Computed values

r2SCAN+rVV10 predicts that the reaction Mo(cht)(CO)3 → C10H7MoO3* + H* (by C-H scission; Mo(cht)(CO)3 = tricarbonyl(cycloheptatriene)molybdenum) on bare W(110) (1.13 nm² cell) (remark: this method missed its lab check on barriers; the adsorbed molecule has a nearly broken bond) has an activation barrier (from the adsorbed state) of 0.46 eV.

RPBE//r2SCAN+rVV10 predicts that the reaction MoO2Cl2 → MoOCl2* + O* (dissociative adsorption) on Ru(0001) clean surface (surface supercell of 1.01 nm²) (remark: r2SCAN+rVV10 missed its lab check on barriers; a higher saddle may lie on the way; the saddle covers only a later part of the step; the saddle may be that of another motion) has an activation barrier (from the adsorbed state) of 0.40 eV and a transition-state energy (relative to the separated reactants) of -0.73 eV.

HSE06-D3(BJ)//r2SCAN+rVV10 gives the etch step (*Ge)(*Si)(*SiH)SiF + HF(g) + H2O(g) → (*Ge)(*Si)SiF2 + *SiH2 + H2O(g) (HF breaking the Si-Si dimer bond, with H2O as the proton's relay; Ge in place of one of the site's Si neighbours) on mono-H-terminated Si(100)-(2×1) (one H bonded to each dimer atom) (cell area 1.18 nm²) (remark: r2SCAN+rVV10 missed its lab check on barriers) an activation barrier (from the adsorbed state) of 1.07 eV, a transition-state energy (relative to the separated reactants) of 0.34 eV and a reverse barrier (from the adsorbed products) of 1.92 eV.

RPBE//r2SCAN+rVV10 gives the etch step HF(g) → F (on 1 Ir) + H (on 1 O) (HF splitting its H-F bond, starting over Ir and O) on Ir(111), with a quarter layer of O in fcc hollows (2×2) (cell area 1.02 nm²) (remark: not checked against measurements) an activation barrier (from the adsorbed state) of 0.25 eV, a transition-state energy (relative to the separated reactants) of 0.31 eV, a reverse barrier of 0.33 eV and an overall barrier (largest rise from any state to a later one) of 0.31 eV.

r2SCAN+rVV10 predicts that the reaction Si-O + NH3 → Si-NH2 + H-O of one molecule with one Si-O bond in amorphous-phase SiO2 (site selected as typical, Si–O distance 1.61 Å, first shell of 4 O for the attacked Si and 2 Si for the leaving O, Si–O–Si = 158°) (remark: barely checked against measurements; a learned potential made the glass; other bonds change too; probably about 0.2 eV too low, to judge by coupled cluster on molecules; includes the molecule's move from another atom, where it may react more easily) has an activation barrier (from the molecule's lowest state beside the bond) of 2.34 eV.

HSE06-D3(BJ)//r2SCAN+rVV10 predicts that the reaction GaCl3(g) + H* → GaCl2* + HCl(g) (exchange with a surface group; the molecule's Cl atom bonds to the surface group's H atom, and the rest of the molecule stays on the surface) at a surface N adatom on GaN(0001)-(2×2):H with N adatoms (surface supercell of 1.05 nm²) (remark: not checked against measurements; the saddle may be that of another motion) has an activation barrier (from the adsorbed state) of 3.36 eV, a transition-state energy (relative to the separated reactants) of -0.21 eV, a reverse barrier (from the adsorbed products) of 0.00 eV and an overall barrier (largest rise from any state to a later one, desorption included) of 3.86 eV.

r2SCAN+rVV10 gives the etch step (*Ge)2(*GeH)GeH + HF(g) + NH3(g) → (*Ge)2(*GeH)GeF + H2(g) + NH3(g) (HF replacing H, with NH3 as the proton's relay) on (2×1)-reconstructed Ge(100) surface with each dimer atom capped by a single H (in-plane cell area of 1.28 nm²) (remark: this method missed its lab check on barriers) an activation barrier (from the adsorbed state) of 1.24 eV, a transition-state energy (relative to the separated reactants) of 0.20 eV and a reverse barrier (from the adsorbed products) of 1.05 eV.

rev-vdW-DF2//r2SCAN+rVV10 predicts that the reaction aniline → NHPh* + H* (by N-H scission) on clean Mo(110) surface (supercell area of 1.12 nm²) (remark: r2SCAN+rVV10 missed its lab check on barriers) has an activation barrier (from the adsorbed state) of 0.90 eV and a transition-state energy (relative to the separated reactants) of -2.26 eV.

optB88-vdW//r2SCAN+rVV10 gives the reaction AsH3 → AsH2* + H* (opening one of the surface's Si-Ge bonds) on Si0.5Ge0.5(100)-(2×1), with one H on each dimer atom (1.22 nm² cell) (remark: r2SCAN+rVV10 missed its lab check on barriers; one random arrangement of the alloy) an activation barrier (from the adsorbed state) of 1.72 eV and a transition-state energy (relative to the separated reactants) of 1.45 eV.

optB88-vdW//r2SCAN+rVV10 gives the reaction Hthd → C11H19O2* + H* (by C-H scission, with the H going to the surface's N; Hthd = 2,2,6,6-tetramethyl-3,5-heptanedione (enol)) on bare TiN(100) (1.78 nm² cell) (remark: r2SCAN+rVV10 missed its lab check on barriers) an activation barrier (from the adsorbed state) of 2.04 eV and a transition-state energy (relative to the separated reactants) of -0.12 eV.

r2SCAN+rVV10 predicts that the etch step (*N)2(*NH)Si(NH2) + HF(g) → (*N)2(*NH)SiF + NH3(g) (HF replacing NH2, with a neighbouring group of the surface as the proton's relay) on Si3N4(0001) (β phase) covered by NH2 at 6.0 per nm² and NH at 6.0 per nm² (cell area 1.50 nm²) (remark: this method missed its lab check on barriers; a higher saddle may lie on the way; the saddle covers only a later part of the step) has an activation barrier (from the adsorbed state) of 1.57 eV and a transition-state energy (relative to the separated reactants) of 0.77 eV.

ωB97M-V//r2SCAN+rVV10 gives the reaction Ru(CO)3(tmm·H)* + H2 → Ru(CO)2(tmm·H)(H2)* + CO on hydroxylated monoclinic ZrO2(-111), with 4.5 bridging OH per nm², carrying the product of O-H* + Ru(tmm)(CO)3 → O-Ru(CO)3(tmm·H)* (supercell area of 1.33 nm²) (remark: not checked against measurements; a lower path may exist; the ligand could probably leave far faster unaided) an activation barrier (from the adsorbed state) of 0.94 eV and a transition-state energy (relative to the separated reactants) of 0.78 eV.

r2SCAN+rVV10 gives the reaction O-H* + SiMe3(NEt2) → O-SiMe3* + HNEt2 (first ligand exchange) on hydroxylated m-HfO2(-111) with 2.3 terminal and 2.3 bridging OH groups per nm² (surface supercell of 1.31 nm²) (remark: this method missed its lab check on barriers; a lower path may exist) an activation barrier (from the adsorbed state) of 0.79 eV, a transition-state energy (relative to the separated reactants) of -0.27 eV, a reverse barrier (from the adsorbed products) of 1.11 eV and an overall barrier (largest rise from any state to a later one, desorption included) of 0.79 eV.

rev-vdW-DF2//r2SCAN+rVV10 gives the reaction O-H* + MoCl5 → O-MoCl4* + HCl at a full inhibitor layer of (dimethylamino)trimethylsilane (bound by SiMe3(NMe2) + H* → SiC3H9* + C2H7N; 2.8 per nm²) on OH-covered Cu2O(100) (5.6 bridging OH per nm²), a model for native Cu oxide (supercell area of 1.43 nm²) (remark: not checked against measurements; an unconfirmed saddle; its electronic state is in doubt; the adsorbed precursor is ionized, so this holds only at about one per cell) an activation barrier (from the adsorbed state) of 2.39 eV.

r2SCAN+rVV10 gives the reaction C5H15N2OSi* + H* → C5H16N2OSi at a full inhibitor layer of tris(dimethylamino)(methyl)silane (bound by SiMe(NMe2)3 + H* → SiC5H15N2* + C2H7N; 1.8 per nm²) on amorphous Al2O3 surface with an OH density of 7.2 nm⁻² (supercell area of 1.11 nm²) (remark: this method missed its lab check on layers' densities and losses; one patch of a glass that a learned potential made; the slab has a lower form) an activation barrier of 0.77 eV, a reaction energy (to the adsorbed products) of 0.68 eV, a reaction energy (to the separated products) of 1.91 eV and a desorption energy of the gaseous product of 1.23 eV.

r2SCAN+rVV10 predicts that the etch step XeF2(g) → F (on 3 Cu) + XeF (on 2 Cu) (XeF2 breaking its Xe-F bond) on bare Cu(111) (0.88 nm² cell) (remark: not checked against measurements; no saddle was found) has an activation barrier (from the start of the path) of 0.00 eV.

HSE06-D3(BJ)//r2SCAN+rVV10 predicts that the reaction N-AlEt2* + NH3 + NH3 → N-AlEt(NH2)* + C2H6 + NH3 (co-reactant's ligand exchange; following N-H* + AlEt3 → N-AlEt2* + C2H6; the grafted Al is bonded to one N and one NH2 of the surface) on AlN(10-10) fully covered by NH2 on the top Al sites and H on the top N sites, one per site (surface supercell of 0.93 nm²) (remark: r2SCAN+rVV10 missed its lab check on barriers; a higher saddle may lie on the way; a lower path may exist) has an activation barrier (from the adsorbed state) of 1.92 eV, a transition-state energy (relative to the separated reactants) of 1.06 eV and a reverse barrier (from the adsorbed products) of 2.50 eV.

RPBE//r2SCAN+rVV10 predicts that the etch step *Al + *H → AlH(g) (the Al is an adatom, and takes H from the terrace) on Al(111) whose terrace holds 0.9 H atoms per nm² (cell area 1.10 nm²) (remark: not checked against measurements; the saddle may be that of another motion) has an activation barrier of 0.07 eV, a reverse barrier (from the adsorbed products) of 0.43 eV and an overall barrier (largest rise from any state to a later one, desorption included) of 1.63 eV.

r2SCAN+rVV10 predicts that the etch step Cl2(g) → 2 Cl (each on 1 Ir) (Cl2 breaking its Cl-Cl bond) on clean IrO2(110) surface (cell area 1.20 nm²) (remark: not checked against measurements; the saddle may be that of another motion) has an activation barrier (from the adsorbed state) of 0.03 eV, a transition-state energy (relative to the separated reactants) of -1.58 eV and a reverse barrier of 2.61 eV.

ωB97M-V//r2SCAN+rVV10 with a CCSD(T) cluster correction predicts that the reaction Si-H* + MoO2Cl2 → Si-MoO2Cl* + HCl (ligand exchange on a hydrogen-ended surface) on 4H-SiC(0001), with one H on each top Si atom (surface supercell of 0.98 nm²) (remark: not checked against measurements; a spin crossing wasn't calculated; on the hexagonally stacked one of this polytype's two terraces; the saddle covers only part of the step) has an activation barrier (from the adsorbed state) of 1.17 eV.

optB88-vdW//r2SCAN+rVV10 predicts that the reaction Ru(C6H6)(chd) → Ru(chd)* + C6H6* (Ru(C6H6)(chd) = (benzene)(1,3-cyclohexadiene)ruthenium) on clean Co(0001) surface (supercell area of 0.84 nm²) (remark: r2SCAN+rVV10 missed its lab check on barriers; a higher saddle may lie on the way; crowded by its periodic images; the adsorbed molecule has a nearly broken bond; the saddle may be that of another motion) has an activation barrier (from the adsorbed state) of 0.47 eV.